Simulation summary

GGA-PBEsol gives AgErTe2 (P-42_1m, No. 113) (remark: doubtful) a cell parameter along the c axis of 4.736 Å.